First-principles data

| Formula | Space group | Method | Result |
|---|---|---|---|
| Rb2NaTlCl6 | P21/c, #14 | r2SCAN+rVV10 | mean Bader basin volume (Rb) 28.4 Å³; mean Bader basin volume (Na) 8.8 Å³; mean Bader basin volume (Tl) 17.3 Å³; mean Bader basin volume (Cl) 33.4 Å³ |
| Na2ZrSb2Se6 | C2/m, #12 | r2SCAN+rVV10 | mean Bader basin volume (Na) 9.6 Å³; mean Bader basin volume (Zr) 13.8 Å³; mean Bader basin volume (Sb) 21.4 Å³; mean Bader basin volume (Se) 35.5 Å³ |